DFT results

[DFT (PBEsol)] Pb8S5Se3 [P-1], point defect I_Se (site 1 of 2), on 1 of 6 sublattice sites: computed gap between the highest occupied and lowest unoccupied levels = 0.000 eV
[DFT (PBEsol)] Hf12In3Ga [P4/mmm], point defect V_Hf⁰ (site 5 of 5), 32-atom supercell: DOS near EF (about ±0.4 eV) = 0.851 states/eV per atom
[PET-OMAD-S (machine-learned potential)] Cs2KRbTe2Se4 [Cm]: ΔHf = -0.84 eV atom⁻¹
[WC] Mg3Bi2 [R-3c], (0001) surface, 17.2 Å film: electron affinity (EA) = 4.72 eV
[vdW-DF2] HfPtSe3Te [Cm], sheet, 2 monolayers: DOS near EF (about ±0.2 eV) = 0.154 states/eV per atom
[DFT (PBEsol)] MoMnNi14 [P4/mmm], point defect Co_Ni (site 1 of 5), on 1 of 28 sublattice sites: substitution energy = 0.10 eV
[PET-OMat-S (machine-learned potential)] TaPt [P4/nmm], point defect Ni_Pt, on 1 of 16 sublattice sites: substitution energy = 0.80 eV
[r2SCAN meta-GGA] Sr2Pt2AlGa3Si2 [C2]: mean atomic volume = 19.7 A^3/atom